Simulation summary

Formula, Case, Theory, Remark, Segregation energy relative to a substitutional site in bulk Ru (negative = favorable segregation) [eV]
Nb at the symmetric [1-210] tilt grain boundary with (10-11) boundary plane in hcp Ru, "one solute per 0.66 nm² of GB, occupying the most loosely packed Ru site", r2SCAN, this method missed its lab check, -0.41